Computed values

crystal	symmetry	case	theory	remark	result
Ir2CuAl	P4/mmm	-	r2SCAN meta-GGA	-	electronic density of states near the Fermi level (within about 0.2 eV) 0.897 states/eV per atom; mean Fermi velocity ⟨vF⟩ 3.195 10⁵ m/s; Hill-averaged shear modulus GH 110.9 GPa; Young's modulus (Voigt–Reuss–Hill average) 290.6 GPa; stiffness matrix element C11 435.2 GPa; stiffness matrix element C12 126.9 GPa
TaNbCo4	P-3m1	-	AM05	-	net magnetic moment μ 0.12 μB/atom
ordered Sr0.5Ca0.5SO4	R-3	[0001] axis strained uniaxially by -1.6%	r2SCAN meta-GGA	-	direction-averaged hole mass mh (harmonic mean) 3.004 m₀; total energy per atom referenced to zero strain 0.685 meV/atom; σ_uniaxial (tensile > 0) -0.799 GPa
HfMn2Hg3	P4/mmm	-	HLE17	-	electronic density of states near the Fermi level (within about 0.4 eV) 0.661 states/eV per atom; largest on-site spin moment 4.148 μ_B
Ag6AsPO8	R3	-3% isotropic strain within the (10-10) plane	r2SCAN meta-GGA	-	c-axis lattice parameter 10.26 Å; volumetric mass density 6.592 g/cm³; average distance from each atom to its closest neighbor 1.864 Å; minimum first-shell coordination distance d_min of Ag 2.236 Å; longest Ag bond length in the first coordination shell 2.605 Å; ε⊥ (normal to the (10-10) plane) 4.755 %
Ca2Zn4AlSi3	C222	-	SG4	-	formation enthalpy -0.26 eV atom⁻¹
Co2Rh3NiAl6	Pm	-	r2SCAN meta-GGA	-	formation enthalpy -0.86 eV atom⁻¹
ordered PtIn0.2Al0.8	P4/mmm	-	r2SCAN+rVV10	doubtful: it includes the strain energy of another functional's geometry	formation enthalpy -0.91 eV atom⁻¹
Ni9AuSn2	P4/mmm	-	MACE-MPA-0 (machine-learned potential)	-	lowest zone-center optical phonon frequency (negative if imaginary) 78.89 1/cm
Ba3Te2O9	R-3m	-	GW (G₀W₀@r2SCAN)	-	calculated minimum direct band gap 1.873 eV
Ag2ScAlS2Te2	C2	-	DFT (PBEsol)	-	volume per atom 26.0 Å³/atom
NbMoSe4	R3m	pressure: 2 GPa	r2SCAN+D3(BJ)	-	lattice parameter a 3.360 Å; c-axis lattice parameter 74.56 Å; volumetric mass density 6.897 g/cm³; average distance from each atom to its closest neighbor 2.551 Å; minimum first-shell coordination distance d_min of Se 2.532 Å; longest Se bond length in the first coordination shell 2.574 Å